DFT results

Cu3SbSe4 (Pmn2_1, no. 31) / MS-B86bl / density of states within about 0.4 eV of the Fermi level: 0.334 states/eV per atom
rock salt HfN (Fm-3m, no. 225), point defect Mn_Hf, 6.25% Mn-doped / r2SCAN (remark: doubtful: the run may have ended in a false, metastable or unconverged electronic or spin state) / density of states within about 0.4 eV of the Fermi level: 0.314 states/eV per atom / net spin moment of the cell: 0.005 μB / largest spin moment on one atom: 0.003 μB
SrHf3N4 (P63/mmc) / r2SCAN / density of states within about 0.4 eV of the Fermi level: 0.240 states/eV per atom
HfTaV2Ge2 (P4mm, no. 99), point defect Ti_Hf, sublattice concentration 1/4 / LDA / density of states within about 0.4 eV of the Fermi level: 0.518 states/eV per atom
Y3Pd12Ag (P4/mmm, no. 123), neutral point defect v_Y (site 1 of 2), supercell of 32 atoms / r2SCAN / density of states within about 0.4 eV of the Fermi level: 0.777 states/eV per atom
ordered In0.75Al0.25As (R-3m, no. 166) / LDA / density of states within about 0.4 eV of the Fermi level: 0.478 states/eV per atom
TiMoC (R3m), N substituting for C (site 2 of 2), 1 in 8 / MS-B86bl / density of states within about 0.4 eV of the Fermi level: 0.695 states/eV per atom
ScTaRuIr (F-43m, no. 216), point defect Mo_Ta, sublattice concentration 1/8 / rMS-RPBEl / density of states within about 0.4 eV of the Fermi level: 0.822 states/eV per atom
PdAu2Ag5 (Pbam) / LAK / density of states within about 0.4 eV of the Fermi level: 0.268 states/eV per atom
Mg3Ag4Al (I4/mmm, no. 139), point defect Cd_Mg (14-fold site), sublattice concentration 1/15 / PBEsol / density of states within about 0.4 eV of the Fermi level: 0.239 states/eV per atom
CrAg3S4 (I-42m, no. 121), neutral point defect v_S, supercell of 32 atoms / r2SCAN / density of states within about 0.4 eV of the Fermi level: 0.383 states/eV per atom / spin polarisation near the Fermi level: 62.95 %
Nb3Au2 (I4/mmm, no. 139) / rMS-RPBEl / density of states within about 0.4 eV of the Fermi level: 0.639 states/eV per atom
ordered PtGe0.5Sn0.5 (Pmmn, no. 59), neutral point defect Pt_Sn, supercell of 32 atoms / HISS / density of states within about 0.4 eV of the Fermi level: 0.317 states/eV per atom
B2 TiRu (Pm-3m, no. 221), point defect Pb_Ru, 6.25% Pb-doped / MS-PBEl / density of states within about 0.4 eV of the Fermi level: 0.382 states/eV per atom
LaY2AlC (P2/m, no. 10), point defect Ba_La, sublattice concentration 1/6 / HSE06 / density of states within about 0.4 eV of the Fermi level: 0.412 states/eV per atom
Ge5Si4C (Imm2), neutral Si vacancy (site 2 of 4), 50-atom cell / r2SCAN (remark: doubtful: the average over energy may be far from the value at the Fermi level itself, and can even change the other way) / density of states within about 0.4 eV of the Fermi level: 0.088 states/eV per atom